Compound; System; Method; Remark; Result
S-on-O substitution near the interface between an amorphous HfO₂ overlayer and a MoS₂ monolayer; 5.5 Å into the amorphous HfO2 from interface 2, at a site bonded to 3 Hf; HSE06+D3(BJ); "one site in one model; this method missed its lab check"; a_iso (33S, atom with the most spin, q = +3) 47.7 MHz
near-interface Ga dangling bond (3 × N back bonds) with SH added, SiO₂ on polar GaN faces; 0.6 Å into the GaN from interface 1, the Ga face, (0001), of GaN against SiO2; HSE; "one site in one model; the passivant also bonds to other atoms; its depth differs with its charge; this method missed its lab check"; a_iso (33S, atom with the most spin, q = +1) 15.4 MHz